First-principles data

1. Cd₄MgSe₂Te₃ (I4̄m2), (100) face, thickness t = 6.7 Å: vdW-DF electron affinity 3.63 eV
2. SnPtSeS3, sheet: HSE06@PBE electron affinity 4.49 eV
3. ZnCdSrAs₂ (P3m1), (112̄0) face, thickness t = 8.6 Å: PBEsol electron affinity 3.38 eV
4. platinum disulfide (P3̄m1), 2D sheet, thickness 1 layer: PBE electron affinity 4.54 eV
5. AlIn₂N₃, film with its surfaces parallel to the (100) planes, thickness: approx. 10 Å, indexing: ordered cell, substitution: Sb for outermost In: HSE06@PBE electron affinity 2.98 eV
6. aluminum arsenide, film with its surfaces parallel to the (110) planes, approximately 8 Å thick: PBEsol electron affinity 4.35 eV
7. H₂CrO₂ (Cmc2₁), 2D sheet, thickness 1 layer: rVV10 (remark: not the ground state) electron affinity 2.62 eV
8. tin monoxide, 2D sheet: PW91 electron affinity 2.14 eV
9. Al₃Se₂S, 2D sheet: HSE06@PBE electron affinity 3.60 eV
10. ordered Ge₀.₅Si₀.₅O₂ (Cmmm), (010) face, thickness t = 9.3 Å: PBE electron affinity 5.72 eV
11. CuPt-ordered In₀.₅Ga₀.₅P, (112̄0) face, thickness t = 10.0 Å: rSCAN electron affinity 4.20 eV
12. AlGaInAs₃ (P6₃mc), (101̄0) face, thickness t = 7.1 Å: r²SCAN electron affinity 3.87 eV
13. Si₅CGe₄ (R3m), (112̄0) face, thickness t = 3.8 Å: LDA electron affinity 4.51 eV
14. ordered In₀.₅Ga₀.₅Sb (P3m1), (112̄0) face, thickness t = 9.1 Å: r²SCAN+rVV10 electron affinity 3.88 eV
15. MoSSe (P6₃mc), 2D sheet, 3L: r²SCAN (remark: doubtful) electron affinity 3.69 eV
16. ordered Ga₀.₅Al₀.₅As (Cm), (010) face, thickness t = 10.0 Å: HSE06@PBE electron affinity 3.69 eV
17. ordered Ge₀.₂Si₀.₈ (C2/m), (100) face, 5.6-Å-thick slab passivated with hydrogen: PBE electron affinity 3.30 eV
18. PtK₂S₂ (Immm), (010) face, thickness t = 13.7 Å: HSE06@PBE electron affinity 3.06 eV
19. Ge₃H, 2D sheet, Br-terminated in place of the outermost H: PBEsol electron affinity 5.14 eV
20. germanium dioxide, film with its surfaces parallel to the (001) planes, approximately 11 Å thick: PBEsol electron affinity 5.76 eV
21. gallium selenide, 2D sheet: PBE electron affinity 4.03 eV
22. BiSbTe₃ (C2/m), 2D sheet, 2L: PBEsol+D3(BJ) electron affinity 4.47 eV
23. Al₂GaInP₄ (P3m1), (112̄0) face, thickness t = 9.8 Å: PBEsol electron affinity 4.00 eV
24. ordered Sb₂Se₀.₅Te₂.₅, neutral Te monovacancy (site 2 of 3) in a sheet, periodic cell with 20 atoms: r²SCAN (remark: doubtful) electron affinity 4.44 eV